Computed values

Formula & System & Functional & Remark & Result \\
\hline
an O vacancy with added NH near the interface of amorphous HfO2 on amorphous In2O3 & 1.3 Å into the amorphous In2O3 from interface 1 & HSE06 & one site in one model; a nearby site is lower; a lower state of another sort isn't counted; a lower structure may be missing; its depth differs with its charge; not checked against measurements & EB vs. free NH radical, positive if bound, constant charge +2 1.29 eV \\
an O vacancy with added NH near the interface of amorphous Al2O3 on amorphous InGaZnO4 & 6.4 Å into the amorphous InGaZnO4 from interface 1 & HISS & one site in one model; the defect moves or rebonds away from this site; a lower structure may be missing; the passivant doesn't stay bonded at the defect; includes a wider rearrangement of the stack; not checked against measurements & energy released on binding a free NH radical with the Fermi level at the top of the amorphous InGaZnO4 valence band 6.71 eV; NH binding energy referenced to the isolated radical (Fermi level at the center of the amorphous InGaZnO4 bandgap, positive if favorable) 3.16 eV \\
V_O–NH complex near the a-SiO2/a-InGaZnO4 interface (model 2) & within non-crystalline InGaZnO4, 1.2 Å from interface no. 1 & HSE06 & one site in one model; the defect moves or rebonds away from this site; a nearby site is lower; a lower structure may be missing; not checked against measurements & energy released on binding a free NH radical with the Fermi level at the top of the amorphous InGaZnO4 valence band -0.07 eV; NH binding energy referenced to the isolated radical (Fermi level at the center of the amorphous InGaZnO4 bandgap, positive if favorable) 2.09 eV; energy needed to detach the bound NH as a free radical when the Fermi level lies at the conduction band minimum (CBM) of amorphous InGaZnO4 4.72 eV \\